First-principles data

Crystal	Space group	Method	Result
Hf2Se	P6_3/mmc	r²SCAN	Wulff shape elongation 1; degree of flatness of the equilibrium particle shape 1.17; fractional area of the dominant set of symmetry-equivalent faces on the Wulff polyhedron 30 %; ⟨γ⟩_Wulff 1.55 J m⁻²; energy of formation of a 5 nm nanocrystal -0.675 eV per atom; Wulff shape sphericity Ψ 0.94
CuTe2O4Br	Pca21	HSE06	calculated direct band gap 3.22 eV; calculated band gap with SOC 3.08 eV